First-principles data

Task: estimate the r2SCAN+rVV10 result for BaInSb (Pnma).
Answer: bulk modulus B 32 GPa

Q: What does DFT-r2SCAN give for ScCu₄In (No. 216)?
A: The bulk modulus B is 128 GPa.

Q: What does DFT-r2SCAN give for CaNiSi3 (I4mm)?
A: The bulk modulus B is 105 GPa.

Task: estimate the DFT-r2SCAN result for CsCu₅S₃ (No. 51).
Answer: bulk modulus B 41 GPa

Task: estimate the DFT-r2SCAN result for YFe₃Al₉ (No. 12).
Answer: bulk modulus B 111 GPa

Task: estimate the DFT-r2SCAN result for FeAl₃Si₂ (No. 60).
Answer: bulk modulus B 126 GPa

Q: What does r2SCAN+rVV10 give for CdGe₂O₅ (No. 2)?
A: The bulk modulus B is 150 GPa.

Q: What does r2SCAN+U give for CdVO₃ (No. 62)?
A: The bulk modulus B is 94 GPa.